{"formula": "C2/m Al2O3(100) on R-3 In6WO12(11-20)", "xc": "r²SCAN+rVV10 with HSE06 band edges", "band offset VBM(Al2O3) − VBM(In6WO12) [eV]": -0.672, "band offset CBM(Al2O3) − CBM(In6WO12) [eV]": 2.25}
{"formula": "cubic cesium fluoride (100)/hexagonal molybdenum ditelluride (0001) heterojunction", "xc": "r²SCAN+rVV10 with HSE06 band edges", "band offset VBM(CsF) − VBM(MoTe2) [eV]": -1.99, "band offset CBM(CsF) − CBM(MoTe2) [eV]": 4.15}
{"formula": "cubic silicon (110)/rhombohedral Ba3P2O8 (0001) heterojunction", "xc": "r²SCAN+rVV10 with HSE06 band edges", "band offset VBM(Si) − VBM(Ba3P2O8) [eV]": 0.490, "band offset CBM(Si) − CBM(Ba3P2O8) [eV]": -5.45}
{"formula": "tetragonal tin dioxide (101)/hexagonal silver cobalt oxide (0001) heterojunction", "xc": "r²SCAN+rVV10 with HSE06 band edges", "band offset VBM(SnO2) − VBM(AgCoO2) [eV]": -1.52, "band offset CBM(SnO2) − CBM(AgCoO2) [eV]": -1.46}